Calculated properties

When C10H16O2 [Cc] is calculated with r²SCAN + spin-orbit coupling, the r2SCAN gap with the coupling is 3.99 eV.
When NbCoCa2O6 [P21/c] is calculated with r²SCAN + spin-orbit coupling, the r2SCAN gap with the coupling is 1.46 eV.
When C9H12INO3 [P21] is calculated with r²SCAN + spin-orbit coupling, the r2SCAN gap with the coupling is 3.87 eV.
When MgNaHSe [R-3m] is calculated with r²SCAN + spin-orbit coupling, the r2SCAN gap with the coupling is 3.56 eV.
We ran r²SCAN + spin-orbit coupling on WCdBa2O6 [C2/m] and found that its r2SCAN gap with the coupling is 3.47 eV.
When elpasolite-type N2H8NaGaF6 is calculated with r²SCAN + spin-orbit coupling, the r2SCAN gap with the coupling is 6.96 eV.
We ran r²SCAN + spin-orbit coupling on Rb2KAsO4 [I-42m] and found that its r2SCAN gap with the coupling is 3.75 eV.
When Ga2BaPo4 [I422] is calculated with r²SCAN + spin-orbit coupling, the r2SCAN gap with the coupling is 0.00 eV.
When HgSb4S8 [C2/c] is calculated with r²SCAN + spin-orbit coupling, the r2SCAN gap with the coupling is 1.30 eV. Experimentally, it has a band gap of 1.68 eV.
We ran r²SCAN + spin-orbit coupling on ScCu2YO2Se2 [P4mm] and found that its r2SCAN gap with the coupling is 1.33 eV.
We ran r²SCAN + spin-orbit coupling on C18H11ClN2S [P-1] and found that its r2SCAN gap with the coupling is 2.85 eV.
When InAsO4 [Pnma] is calculated with r²SCAN + spin-orbit coupling, the r2SCAN gap with the coupling is 2.86 eV.
We ran r²SCAN + spin-orbit coupling on BaAgInP2 [C2/m] and found that its r2SCAN gap with the coupling is 0.36 eV.
When C9H9Br3 [P-1] is calculated with r²SCAN + spin-orbit coupling, the r2SCAN gap with the coupling is 3.44 eV.
When Ba2CaBi2 [Ibam] is calculated with r²SCAN + spin-orbit coupling, the r2SCAN gap with the coupling is 0.62 eV.
We ran r²SCAN + spin-orbit coupling on Rb2ZrP2O8 [P-3] and found that its r2SCAN gap with the coupling is 5.19 eV.
When LiB13C2 [Imma] is calculated with r²SCAN + spin-orbit coupling, the r2SCAN gap with the coupling is 2.80 eV.
We ran r²SCAN + spin-orbit coupling on NaSH·H2O [C2/m] and found that its r2SCAN gap with the coupling is 4.10 eV.
We ran r²SCAN + spin-orbit coupling on KAsSe2 [Cc] and found that its r2SCAN gap with the coupling is 1.72 eV.
We ran r²SCAN + spin-orbit coupling on C26H20B2Cl2N4O4 [P-1] and found that its r2SCAN gap with the coupling is 1.30 eV.
We ran r²SCAN + spin-orbit coupling on Mg3Sb2 [R-3c] and found that its r2SCAN gap with the coupling is 0.23 eV. As measured, Mg3Sb2 (P-3m1) has a band gap of 0.82 eV (0 K).
When C28H28O2P2 [P-1] is calculated with r²SCAN + spin-orbit coupling, the r2SCAN gap with the coupling is 4.30 eV.
When SnTiCa2Si2O10 [P-1] is calculated with r²SCAN + spin-orbit coupling, the r2SCAN gap with the coupling is 3.69 eV.
When AlInCdCl6 [P312] is calculated with r²SCAN + spin-orbit coupling, the r2SCAN gap with the coupling is 3.55 eV.